{"formula": "isolated Ir adatom on Ir(111) with 0.25 ML of Pd substituted into the surface layer", "xc": "r2SCAN+rVV10", "remark": "the added element's arrangement is assumed", "shortest distance to an Ir atom at the transition state of the lowest-barrier hop [angstrom]": 2.34, "height h at the TS of the most favorable hop, above the top atom of the clean surface [angstrom]": 1.83, "Bader charge at the saddle point for the most favorable hop [e]": -0.04, "absolute Hirshfeld spin moment of the adatom at the saddle point of the easiest hop [μ_B]": 1.44}
{"formula": "a single Ru adatom on one layer of pseudomorphic Ir on Rh(111)", "xc": "PBEsol", "remark": "functionals disagree on its spin; the added element's arrangement is assumed", "adatom–Ir bond length (shortest) at the most stable site [angstrom]": 2.38, "height above the topmost atom of the clean surface at the most stable adsorption site [angstrom]": 1.77, "Bader charge at the most stable site [e]": 0.23, "absolute Hirshfeld spin moment of the adatom at its most stable site [μ_B]": 0.34, "hcp−fcc hollow-site energy difference [eV]": -0.109}